r²SCAN molecular dynamics gives the recoil ejection of Ti from the surface of initially bare TiN(100), then modified (N replaced by O: 5.6 per nm²) (kick along the outward normal to the Ti atom, which has 3 Ti-N and 2 Ti-O bonds to the surface and lies 0.27 Å below the highest atom, 0.71 nm² cell at 0 K, one trajectory after a recoil of 7.839 eV) a Ti kinetic energy perpendicular to the surface at 9.51 fs of 6.91 eV, a Ti kinetic energy perpendicular to the surface at 20.18 fs of 5.51 eV, a Ti kinetic energy perpendicular to the surface at 32.49 fs of 3.83 eV, a Ti kinetic energy perpendicular to the surface at 44.83 fs of 2.58 eV, a Ti kinetic energy perpendicular to the surface at 61.64 fs of 1.63 eV and a Ti kinetic energy perpendicular to the surface at 84.1 fs of 1.14 eV.